Within PET-OMat-S (machine-learned potential), Ru1 Ti3 in Immm, #71 is found to have a bulk modulus B_0 of 140 GPa.
Within DFT (r2SCAN), Co1 Pd2 Re1 in I4/mmm, #139 is found to have a bulk modulus B_0 of 273 GPa.
PbCdSnSe3 in P3m1 was studied in DFT-PBEsol, where its bulk modulus B_0 equals 60 GPa.
Within r²SCAN+D3(BJ), C10H4F2O2Se in Pnma, #62 is found to have a bulk modulus B_0 of 12 GPa.
Li1 Ni5 in R32, #155 was studied in MACE-MPA-0 (machine-learned potential), where its bulk modulus B_0 equals 150 GPa.
Ag1 Ir2 Mg6 in P-3m1, #164 was studied in DFT (r2SCAN), where its bulk modulus B_0 equals 87 GPa.
Ti3Co2NiSi3 in P3m1 was studied in MACE-MPA-0 (machine-learned potential), where its bulk modulus B_0 equals 144 GPa.
Co1 Ni1 Pt2 W2 in P4mm, #99 was studied in DFT (r2SCAN), where its bulk modulus B_0 equals 260 GPa.
RbMg3CdP3 in Pmm2 (on the lattice of CsMg3CdP3) was studied in DFT-PBEsol, where its bulk modulus B_0 equals 27 GPa.
Within PET-MAD-S 1.6 (machine-learned potential), Sc6PBi5 in C2/m is found to have a bulk modulus B_0 of 65 GPa.
Within DFT-PBEsol, Li1 Na1 Se2 Zn1 in P3m1, #156 is found to have a bulk modulus B_0 of 36 GPa.
Ca1 Si1 Zn1 in P-6m2, #187 was studied in DFT (LDA), where its bulk modulus B_0 equals 62 GPa.
Within rev-vdW-DF2, simple cubic bismuth is found to have a bulk modulus B_0 of 45 GPa. Measurements on Bi (R-3m) find a bulk modulus of 31.3 GPa (cast).
Within PET-OMat-S (machine-learned potential), GaBSb2 in R3m is found to have a bulk modulus B_0 of 62 GPa.
Within MACE-MPA-0 (machine-learned potential), ordered Ge2Se2.5S0.5 in C2/m, #12 (remark: doubtful: it relaxed to a cell whose proportions differ from the given one's by over 8%) is found to have a bulk modulus B_0 of 28 GPa.
Hg5STe4 in Imm2 was studied in PET-OMat-S+D3(BJ) (machine-learned potential), where its bulk modulus B_0 equals 40 GPa.